{"compound": "HfZrTaSe6", "system": "sheet", "method": "DFT (r2SCAN)", "work function [eV]": 5.06}
{"compound": "Ta2WB2", "space_group": "P4/mbm", "system": "(100) surface, 18.2 Å film", "method": "AM05", "work function [eV]": 3.83}
{"compound": "Fe3Pt2Ni", "space_group": "No. 12", "method": "hybrid DFT (HSE06)", "near-Fermi-level density of states (DOS, window half-width ≈ 0.2 eV) [states/eV per atom]": 0.297, "spin polarization ratio near the Fermi energy [%]": -23.54, "maximum local spin moment [Bohr magnetons]": 3.489}
{"compound": "LaSc2Ga2", "space_group": "No. 139", "system": "(100) face, thickness t = 8.8 Å", "method": "hybrid DFT (HSE06)", "near-Fermi-level density of states (DOS, window half-width ≈ 0.2 eV) [states/eV per atom]": 0.764}
{"compound": "Ni8In2Bi", "space_group": "No. 123", "system": "neutral vacancy on the nickel sublattice (site 3 of 3), 44-atom supercell, referenced to the pure elements", "method": "r2SCAN+rVV10", "formation energy [eV]": 0.45}
{"compound": "paolovite (Pd2Sn)", "system": "(010) face, thickness t = 8.7 Å", "method": "DFT (r2SCAN)", "near-Fermi-level density of states (DOS, window half-width ≈ 0.2 eV) [states/eV per atom]": 0.496}
{"compound": "Cr2TaNbC4", "space_group": "No. 166", "system": "(11-20) face, thickness t = 7.7 Å", "method": "DFT-PBEsol", "surface energy γ [J m⁻²]": 3.16}
{"compound": "SrGe2", "space_group": "R-3m", "system": "neutral Ge vacancy (site 1 of 2), 24-atom cell, Ge-rich", "method": "WC", "remark": "doubtful: it includes the strain energy of another functional's geometry", "formation energy [eV]": 2.05}
{"compound": "Cu4Mg2TiSnS2Te6", "space_group": "No. 8", "method": "GAM", "remark": "doubtful: it includes the strain energy of another functional's geometry", "E_f [eV atom⁻¹]": -0.21}
{"compound": "SrCu3", "space_group": "No. 166", "system": "(11-20) face, thickness t = 6.2 Å", "method": "vdW-DF-cx", "near-Fermi-level density of states (DOS, window half-width ≈ 0.2 eV) [states/eV per atom]": 0.386}
{"compound": "HfTiFeIr", "space_group": "No. 216", "system": "neutral vacancy on the hafnium sublattice, 32-atom supercell, referenced to the pure elements", "method": "SCAN+rVV10", "remark": "doubtful: it includes the strain energy of another functional's geometry", "formation energy [eV]": 4.13}
{"compound": "TlCdSb", "system": "(010) thin film, thickness ≈ 10 Å, Hg substituted for the outermost Tl", "method": "DFT-PBEsol", "work function [eV]": 4.55}